Computed values

optB88-vdW run on tetragonal gold gallium telluride AuGa₅Te₈ (space group No. 111), Liᵢ⁰, 28-atom simulation cell, with respect to the elemental phases (remark: doubtful: it includes the strain energy of another functional's geometry) finished: energy of formation = -0.63 eV
DFT (PBEsol) run on tetragonal Al₅N₄P (space group No. 119), P_N⁰ (site 1 of 2), 50-atom simulation cell, with respect to the elemental phases finished: energy of formation = 2.50 eV
r2SCAN+D3(BJ) run on trigonal tantalum tin platinum selenide TaSn₂Pt₂Se₁₀ (space group No. 164), Ta_Pt⁰, 45-atom simulation cell, with respect to the elemental phases finished: energy of formation = -0.41 eV
optPBE-vdW run on tetragonal Ti₅TaIr₂ intermetallic (space group No. 115), V_Ti⁰ (site 2 of 2), 32-atom simulation cell, with respect to the elemental phases (remark: doubtful: it includes the strain energy of another functional's geometry) finished: energy of formation = 2.34 eV
hybrid DFT (HSE06) run on Na2Ga2SSe3 (space group C2), neutral Ga vacancy, 48-atom cell, from the pure elements (remark: doubtful: it includes the strain energy of another functional's geometry) finished: energy of formation = 4.18 eV
PET-MAD-S 1.6 (machine-learned potential) run on rhombohedral hafnium titanium niobium nitride Hf₃TiNbN₅ (space group No. 160), V_Nb⁰, 40-atom simulation cell, with respect to the elemental phases finished: energy of formation = 0.55 eV
DFT (PBEsol) run on tetragonal cobalt selenide Co₅Se₈ (space group No. 119), Oᵢ⁰, 26-atom host supercell, Co-rich regime finished: energy of formation = -0.17 eV
hybrid DFT (HSE06) run on orthorhombic scandium telluride Sc₅Te₂ (space group No. 63), Teᵢ⁰, 28-atom host supercell, Sc-rich regime (remark: doubtful: it includes the strain energy of another functional's geometry) finished: energy of formation = 4.57 eV
rev-vdW-DF2 run on MgLa2Ge2 (space group P4/mbm), neutral La interstitial, 30-atom cell, from the pure elements (remark: doubtful: it includes the strain energy of another functional's geometry) finished: energy of formation = 2.17 eV
MACE-MPA-0 (machine-learned potential) run on In4Al3PAs6 (space group R3m), neutral As vacancy (site 4 of 6), 42-atom cell, from the pure elements finished: energy of formation = 1.64 eV
PET-OMat-S (machine-learned potential) run on hexagonal WSeS (space group No. 187), W_S⁰, 24-atom simulation cell, with respect to the elemental phases (remark: doubtful: it includes the strain energy of another functional's geometry) finished: energy of formation = 5.82 eV
PET-OMat-S (machine-learned potential) run on tetragonal TiPd₆Ni intermetallic (space group No. 123), V_Ni⁰, 32-atom simulation cell, with respect to the elemental phases finished: energy of formation = 0.83 eV
DFT (PBEsol) run on trigonal ordered Cs₁.₅Rb₀.₅KBi (space group No. 156), V_K⁰ (9-fold site), 32-atom simulation cell, with respect to the elemental phases finished: energy of formation = 1.19 eV
rVV10 run on Hf5S5Se3Te2 (space group Cm), neutral Se-on-Te antisite (site 1 of 2), 30-atom cell, from the pure elements finished: energy of formation = -0.83 eV
optB88-vdW run on tetragonal Ti₄Pd₄Zn intermetallic (space group No. 139), V_Pd⁰, 27-atom simulation cell, with respect to the elemental phases (remark: doubtful: it includes the strain energy of another functional's geometry) finished: energy of formation = 2.09 eV
DFT (LDA) run on monoclinic Ga₃PAs₂ (space group No. 6), Pᵢ⁰, 24-atom simulation cell, with respect to the elemental phases (remark: doubtful: it includes the strain energy of another functional's geometry) finished: energy of formation = 2.83 eV
PET-MAD-S 1.6+D3(BJ) (machine-learned potential) run on tetragonal ordered Hg₀.₇₅Zn₀.₂₅Se (space group No. 121), V_Hg⁰ (site 2 of 2), 32-atom simulation cell, with respect to the elemental phases finished: energy of formation = 1.85 eV
r2SCAN+D3(BJ) run on rhombohedral Sr₄CaAl₉ intermetallic (space group No. 166), Caᵢ⁰, 28-atom simulation cell, with respect to the elemental phases finished: energy of formation = 0.52 eV
r2SCAN+rVV10+SOC run on trigonal TiHf₅C₃N₃ (space group No. 156), V_N⁰ (site 1 of 3), 36-atom simulation cell, with respect to the elemental phases (remark: doubtful: it includes the strain energy of another functional's geometry) finished: energy of formation = 3.09 eV
hybrid DFT (HSE06) run on SrAs (space group Immm), neutral As interstitial, 32-atom cell, Sr-rich (remark: doubtful: it includes the strain energy of another functional's geometry) finished: energy of formation = 2.63 eV
DFT (r2SCAN) run on ZrTi3C3N (space group R3m), neutral C vacancy (site 1 of 3), 32-atom cell, from the pure elements finished: energy of formation = 1.56 eV
MACE-MPA-0 (machine-learned potential) run on Mo8Ga40Ge (space group R-3), neutral Ga vacancy (site 1 of 8), 49-atom cell, from the pure elements finished: energy of formation = 0.80 eV
LAK run on orthorhombic ordered ZnSe₀.₅Te₀.₅ (space group No. 25), Te_Zn⁰ (next to 4 Te), 24-atom simulation cell, with respect to the elemental phases (remark: doubtful: it includes the strain energy of another functional's geometry) finished: energy of formation = 4.00 eV
DFT (LDA) run on hexagonal ordered Cs₂.₅K₀.₅Bi (space group No. 187), K_Cs⁰ (next to 3 Bi and 6 Cs), 32-atom simulation cell, with respect to the elemental phases (remark: doubtful: it includes the strain energy of another functional's geometry) finished: energy of formation = 0.13 eV